First-principles data

A neutral H_i center in cubic Yb4As3 (28-atom supercell, Yb-rich conditions) was studied in DFT-r2SCAN, where its formation energy equals 0.80 eV.

the (100) Co2PdSi2 surface [#127] (d_slab = 9.9 Å) was studied in PET-OMat-S (machine-learned potential), where its surface energy equals 2.04 J/m².

Within WC, the (100) MgScHf surface [#129] (d_slab = 11.1 Å) (remark: doubtful: it includes the strain energy of another functional's geometry) is found to have a surface energy of 1.53 J/m².

Within DFT-PBEsol, a neutral V_C center in Ca2NiC2 [#164] (relative to the pure elements, supercell of 30 atoms) (remark: doubtful) is found to have a formation energy of 1.66 eV.

A neutral Sn_S center (next to 3 Sn) in a sheet of Sn2PtS6 (simulation box of 27 atoms) was studied in DFT-PBEsol (remark: doubtful), where its electron affinity equals 5.42 eV.

Within DFT-r2SCAN, La3GeS2 [P-3m1] is found to have a density of states within about 0.4 eV of the Fermi level of 0.427 states/eV per atom.

Hf4VC5 [#166] was studied in r2SCAN+SOC, where its density of states within about 0.4 eV of the Fermi level equals 0.250 states/eV per atom.

Within r2SCAN-L, a Sn_Sb center (5-fold site) in Sr2MgIr4Sb3 [#115] (on 1 of 12 sublattice sites) is found to have a density of states within about 0.4 eV of the Fermi level of 0.511 states/eV per atom.

Within r2SCAN+rVV10, a Fe_Cu center in CuSbTe [#62] (on 1 of 8 sublattice sites) (remark: doubtful: the moment doesn't fit the electron count, so bands are partly filled on this k-mesh) is found to have a net spin moment of the cell of 2.783 μB and a largest spin moment on one atom of 2.834 μB.

the (100) ScFe4P2 surface [#136] (d_slab = 10.2 Å) was studied in DFT-PBEsol, where its density of states within about 0.2 eV of the Fermi level equals 0.937 states/eV per atom, its spin polarisation near the Fermi level equals -7.77 % and its largest spin moment on one atom equals 2.279 μB.

Within DFT-r2SCAN, a neutral V_Se center in a sheet of Mo2SSeTe2 (simulation box of 36 atoms) (remark: doubtful) is found to have an ionization energy of 5.31 eV.

Within N12-SX, the (11-20) ordered Cs0.5Na2.5Bi surface [#156] (d_slab = 5.4 Å) is found to have a calculated smallest direct gap of 0.488 eV.